ZrAuCuIn in F-43m / GGA-PBEsol / near-Fermi-level density of states (DOS, window half-width ≈ 0.2 eV) 0.360 states/eV per atom / average vF 6.445 10⁵ m/s / Hill shear modulus 35.60 GPa / Hill Young's modulus EH 98.34 GPa / elastic constant C11 157.1 GPa / elastic constant C12 128.6 GPa
MoWAl in I4mm / SOGGA / near-Fermi-level density of states (DOS, window half-width ≈ 0.2 eV) 0.768 states/eV per atom / average vF 3.520 10⁵ m/s / isotropically averaged Drude plasma energy 4.776 eV / Drude plasma frequency for light polarized in the basal plane 4.298 eV / bare c-axis plasma frequency ωp,c 5.611 eV / bulk resistivity × MFP, directional mean 9.774 10⁻¹⁶ Ω m²
MgNi2Sb in Fm-3m / HSE / near-Fermi-level density of states (DOS, window half-width ≈ 0.2 eV) 0.287 states/eV per atom / average vF 8.973 10⁵ m/s
TiMn2Ga in Fm-3m, (001) in-plane biaxial strain of +2.4% / r²SCAN (remark: doubtful) / near-Fermi-level density of states (DOS, window half-width ≈ 0.2 eV) 0.722 states/eV per atom / average vF 4.053 10⁵ m/s / spin polarization near the Fermi level -30.09 % / largest single-site spin moment (m_max) 3.351 Bohr magnetons / energy difference ΔE with respect to the unstrained lattice 6.489 meV/atom / half-trace of the in-plane stress tensor (compression negative) 3.045 GPa
L10 VPt, (001) in-plane biaxial strain of -1% / r²SCAN-L / near-Fermi-level density of states (DOS, window half-width ≈ 0.2 eV) 0.698 states/eV per atom / average vF 4.566 10⁵ m/s / energy difference ΔE with respect to the unstrained lattice 4.823 meV/atom / half-trace of the in-plane stress tensor (compression negative) -5.231 GPa
FeTaF6 in Fm-3m, +2% axial strain along [001] at fixed cross-section / r²SCAN / near-Fermi-level density of states (DOS, window half-width ≈ 0.2 eV) 0.643 states/eV per atom / spin polarization near the Fermi level -100 % / largest single-site spin moment (m_max) 3.411 Bohr magnetons / energy difference ΔE with respect to the unstrained lattice -2.724 meV/atom / uniaxial stress (tension positive) 1.803 GPa
BaCuP in P63/mmc / r²SCAN-L / near-Fermi-level density of states (DOS, window half-width ≈ 0.2 eV) 0.108 states/eV per atom
VS in Cm, using the NbS cell parameters / GGA-PBEsol (remark: doubtful) / near-Fermi-level density of states (DOS, window half-width ≈ 0.2 eV) 0.685 states/eV per atom / average vF 1.406 10⁵ m/s / largest single-site spin moment (m_max) 0.636 Bohr magnetons
Pt3TeSSe4 in P3m1, -1% biaxial strain in the (0001) plane / r²SCAN+rVV10 / near-Fermi-level density of states (DOS, window half-width ≈ 0.2 eV) 0.179 states/eV per atom
Cr2Ni in Fmmm / AM05 / near-Fermi-level density of states (DOS, window half-width ≈ 0.2 eV) 0.891 states/eV per atom / average vF 3.293 10⁵ m/s
Ca2PtGaO6 in R-3, P = 16 GPa / DFT-LDA / near-Fermi-level density of states (DOS, window half-width ≈ 0.2 eV) 0.476 states/eV per atom
YZrIr2Al in I-4m2, uniaxial strain ε = +2.4% along [001] / mBEEF / near-Fermi-level density of states (DOS, window half-width ≈ 0.2 eV) 0.678 states/eV per atom / uniaxial stress (tension positive) 3.408 GPa
TiS in P63/mmc / HISS (remark: doubtful: the average over energy may be far from the value at the Fermi level itself, and can even change the other way) / near-Fermi-level density of states (DOS, window half-width ≈ 0.2 eV) 0.336 states/eV per atom
TiTaNb2 in Pmmm / MS-PBEl / near-Fermi-level density of states (DOS, window half-width ≈ 0.2 eV) 1.596 states/eV per atom / average vF 4.060 10⁵ m/s
IrRhZnSn in F-43m / GGA-PBEsol / near-Fermi-level density of states (DOS, window half-width ≈ 0.2 eV) 0.546 states/eV per atom / average vF 3.984 10⁵ m/s / isotropically averaged Drude plasma energy 5.034 eV / bulk resistivity × MFP, directional mean 13.73 10⁻¹⁶ Ω m²
Pb2Hg2S3Se in R-3m / AM05 / near-Fermi-level density of states (DOS, window half-width ≈ 0.2 eV) 0.100 states/eV per atom
ordered Hg0.4Cd0.6 in C2/m / WC / near-Fermi-level density of states (DOS, window half-width ≈ 0.2 eV) 0.298 states/eV per atom
SrMgTiPt2 in I-4m2 / HSE12s / near-Fermi-level density of states (DOS, window half-width ≈ 0.2 eV) 0.592 states/eV per atom
ZrVAg in P4/nmm / rev-vdW-DF2 / near-Fermi-level density of states (DOS, window half-width ≈ 0.2 eV) 0.861 states/eV per atom
Ti2PdIn in P4/mmm / GGA-PBEsol / near-Fermi-level density of states (DOS, window half-width ≈ 0.2 eV) 1.075 states/eV per atom / average vF 3.429 10⁵ m/s / Hill shear modulus 47.03 GPa / Hill Young's modulus EH 126.7 GPa / elastic constant C11 167.6 GPa / elastic constant C12 128.9 GPa
ZrNiCuAl in P-3m1 / BEEF-vdW / near-Fermi-level density of states (DOS, window half-width ≈ 0.2 eV) 0.570 states/eV per atom
Co3NCl2I in Pm / r²SCAN / near-Fermi-level density of states (DOS, window half-width ≈ 0.2 eV) 0.183 states/eV per atom / spin polarization near the Fermi level 66.01 % / largest single-site spin moment (m_max) 1.670 Bohr magnetons
Al4PtNi in Cmmm / r²SCAN / near-Fermi-level density of states (DOS, window half-width ≈ 0.2 eV) 0.332 states/eV per atom / Hill shear modulus 38.01 GPa / Hill Young's modulus EH 104.7 GPa / Poisson's ratio νH in the Hill approximation 0.377 / polycrystalline longitudinal elastic wave velocity vl 5.193 km/s / S-wave velocity of the polycrystalline material 2.311 km/s
TiNbGa2As2 in P4mm / GGA-PBEsol / near-Fermi-level density of states (DOS, window half-width ≈ 0.2 eV) 0.485 states/eV per atom / Hill shear modulus 66.00 GPa / Hill Young's modulus EH 169.4 GPa / elastic constant C11 214.7 GPa / elastic constant C12 113.2 GPa / elastic constant C13 74.04 GPa